Compound	Symmetry	Functional	Result
PbNi2GeO6	R3	r2SCAN+U shifted to the HSE06 gap	refractive index perpendicular to the c axis at 589 nm 2.52; n (E ∥ c, λ = 589 nm) 2.49
tetragonal Ga$_3$HfNi$_4$	P4/mmm, tetragonal	r2SCAN	reflectance at 450 nm 46 %; reflectance at 550 nm 48 %; reflectance at 633 nm 45 %; reflectance at 650 nm 45 %
tetragonal Co$_2$PdZr$_3$	P4/mmm, tetragonal	r2SCAN	average Bader volume of Zr 14.6 Å^3; average Bader volume of Co 18.6 Å^3; average Bader volume of Pd 22.2 Å^3
orthorhombic H$_2$INa	Pmmn, orthorhombic	HSE06	calculated direct gap E$_g$^dir 5.11 eV; calculated electronic band gap E$_g$ with SOC included 4.78 eV; calculated smallest direct gap including spin–orbit coupling (SOC) 4.78 eV
trigonal EuFeO$_6$Te	P-31c, trigonal	r2SCAN+U	net spin moment 1.2 Bohr magnetons per atom
TlAlTiO4	Imm2	r2SCAN	V$_{zz}$(Al) -2.13 ×10²¹ V/m²; EFG asymmetry parameter η at the Al site 0.42; magnitude of C$_Q$(Al) 7.54 MHz; position of the highest-frequency peak in the aluminum NQR spectrum 2.19 MHz; V$_{zz}$(Ti) -1.67 ×10²¹ V/m²; EFG asymmetry parameter η at the Ti site 0.77
monoclinic CoMnO$_8$P$_2$	P2$_1$/m, monoclinic	r2SCAN+U	hole mass along the b-axis 0.60 m0; hole effective mass along [100] 3.5 m0
orthorhombic ErRbS$_3$Zn	Cmcm, orthorhombic	r2SCAN+rVV10	VB1–VB2 splitting 0.02 eV
tetragonal AuCa$_2$Ge$_3$Zn$_4$	P-4m2, tetragonal	r2SCAN	absorption cross section per particle volume (C$_{abs}$/V) for a small sphere immersed in water, 400 to 700 nm 11 μm²/μm³; absorption cross section per particle volume (C$_{abs}$/V) for a small sphere immersed in water, 700 to 1350 nm 7.6 μm²/μm³
hexagonal MnRu$_3$Sc$_2$	P6$_3$/mmc, hexagonal	r2SCAN	average Bader volume of Sc 10.9 Å^3; average Bader volume of Mn 13.4 Å^3; average Bader volume of Ru 20.4 Å^3
CsTlSnBr6	P312	r2SCAN+rVV10 shifted to the HSE06 gap	refractive index in the long-wavelength limit 1.82; high-frequency relative permittivity 3.32; optical constant n at 589 nm 1.89; Δn(λ → ∞) 0.046; birefringence Δn at 589 nm 0.062; Abbe's number 11
tetragonal GaMn$_2$Ni	-	r2SCAN	ε″ (interband, 0.5 eV) 38; ε″ (interband, 0.75 eV) 27; ε″ (interband, 1 eV) 28; ε″ (interband, 1.25 eV) 26; ε″ (interband, 1.5 eV) 27; ε″ (interband, 2 eV) 22
monoclinic GeSn$_5$Te$_7$	C2/m, monoclinic	r2SCAN+rVV10	5s orbital population per Sn atom (occupied states) 1.8; DOS-weighted average of E − E$_F$ over occupied Sn 5s states -6.38 eV; 5p orbital population per Sn atom (occupied states) 2.1; 4s orbital population per Ge atom (occupied states) 1.9; DOS-weighted average of E − E$_F$ over occupied Ge 4s states -7.47 eV; 4p orbital population per Ge atom (occupied states) 2.1
orthorhombic Ta$_{13}$W$_3$	Amm2, orthorhombic	r2SCAN	worst-axis ρ$_{0λ}$ 6.02 ×10⁻¹⁶ Ω m²
orthorhombic YZr	Pbcm, orthorhombic	r2SCAN	plasma energy 2.47 eV; Fermi-surface rms average of v$_F$ 2.82 ×10⁵ m/s; ρλ 24.0 ×10⁻¹⁶ Ω m²; plasma frequency along the direction where it is lowest 2.21 eV; largest principal value of ω$_p$ 2.61 eV; ρ × λ (best axis) 21.1 ×10⁻¹⁶ Ω m²
CsLiZnPo2	I-4m2	r2SCAN+rVV10	E_above_hull 0.0 meV per atom; cohesive energy 2.65 eV/atom; density ρ 6.29 g/cc; formation energy with SOC -0.775 eV/atom
triclinic CsGePuS$_4$	P-1, triclinic	r2SCAN+rVV10	DOS effective mass m$_d$* of the conduction band 9.1 m0; 300 K effective density of conduction-band states N$_C$ 6.9e+20 cm⁻³; CB1–CB2 separation within the CBM spin channel 0.08 eV; energy distance to the bottom of the conduction band of opposite spin 1.11 eV; effective mass (holes) 37 m0; density of states effective mass of holes 10 m0
monoclinic In$_2$SeTe$_2$	Cc, monoclinic	HSE06	calculated direct gap E$_g$^dir 1.69 eV; calculated electronic band gap E$_g$ with SOC included 1.49 eV; calculated smallest direct gap including spin–orbit coupling (SOC) 1.49 eV
tetragonal InPd$_4$Zn$_2$Zr	P4/mmm, tetragonal	r2SCAN	Fermi-level DOS projected onto Zr 4d orbitals (per eV per Zr atom) 0.99; Fermi-level DOS projected onto Pd 4d orbitals (per eV per Pd atom) 0.20; Fermi-level DOS projected onto Zn 3d orbitals (per eV per Zn atom) 0.007; Fermi-level DOS projected onto In 5s orbitals (per eV per In atom) 0.082; Fermi-level DOS projected onto In 5p orbitals (per eV per In atom) 0.38
cubic Eu$_2$FeH$_6$	Fm-3m, cubic	r2SCAN	slope of E$_g$ versus pressure -14.0 meV/GPa; calculated slope of E$_g$ versus the natural logarithm of volume 0.84 eV; calculated derivative of the smallest direct gap with respect to ln V 0.79 eV; logarithmic volume derivative of the magnetic moment 0.02; K 59.9 GPa
monoclinic Cu$_2$F$_8$TlZr	C2/m, monoclinic	r2SCAN+U	mean Bader charge on thallium atoms 0.91 e; mean Bader charge on copper atoms 1.13 e; mean Bader charge on zirconium atoms 2.88 e; mean Bader charge on fluorine atoms -0.76 e
CoIr5Al4	P4/mmm	r2SCAN	magnitude of m$_s$(Co) with SOC 2.20 Bohr magnetons
SrAu2Al2	I4/mmm	r2SCAN	reflectance at 450 nm 64 %; reflectance at 550 nm 63 %; reflectance at 633 nm 63 %; reflectance at 650 nm 63 %
monoclinic Cl$_6$CsIn$_2$Ti	C2/m, monoclinic	r2SCAN+U+rVV10	valence-band separation E$_{v1}$ − E$_{v2}$ within the VBM spin channel 0.71 eV